First-principles data

transition-state theory on rev-vdW-DF2//r²SCAN+rVV10 gives the reaction O-H* + Ru(dmbd)(CO)3 → O-Ru(CO)3(dmbd·H)* (Ru(dmbd)(CO)3 = tricarbonyl(2,3-dimethylbutadiene)ruthenium) at a full inhibitor layer of (dimethylamino)trimethylsilane (bound by SiMe3(NMe2) + H* → SiC3H9* + C2H7N; 0.7 per nm²) on methylated amorphous SiO2 (a model of SiOCH), with 2.8 Si-CH3 and 1.4 OH per nm² (1.45 nm² cell, gas at 10 Pa) (remark: not checked against measurements; an unconfirmed saddle; one patch of a glass that a learned potential made; the product can fall back, so it assumes a further step that takes 1 s; the slab may have a lower form; with estimated vibrations) a log10 of the net rate per site in s⁻¹ at 150 °C, for this reaction in the absence of competing ones of -19.9, a log10 of the net rate per site in s⁻¹ at 250 °C, for this reaction in the absence of competing ones of -19.0 and a log10 of the net rate per site in s⁻¹ at 350 °C, for this reaction in the absence of competing ones of -18.4.

transition-state theory on optB88-vdW//r²SCAN+rVV10 predicts that the reaction HfCp(NMe2)3 → Hf(C5H5)(NMe2)2* + NMe2* (opening one of the surface's Si-N bonds; HfCp(NMe2)3 = (cyclopentadienyl)tris(dimethylamido)hafnium) on amorphous Si3N4 with 4.3 F and 4.3 NH per nm² (1.16 nm² cell, gas at 10 Pa) (remark: r2SCAN+rVV10 missed its lab check on sticking probabilities; a higher saddle may lie on the way; crowded by its periodic images; its edge-sharing tetrahedra may be unusually reactive; one patch of a glass that a learned potential made; the adsorbed molecule has a nearly broken bond; the product can fall back, so it assumes a further step that takes 1 s; the saddle covers only part of the step; the slab has a lower form; with estimated vibrations) has a log10 of the net rate per site in s⁻¹ at 150 °C, for this reaction in the absence of competing ones of -4.2, a log10 of the net rate per site in s⁻¹ at 250 °C, for this reaction in the absence of competing ones of -7.0, a log10 of the net rate per site in s⁻¹ at 350 °C, for this reaction in the absence of competing ones of -8.9 and a log10 of the net rate per site in s⁻¹ at 450 °C, for this reaction in the absence of competing ones of -10.3.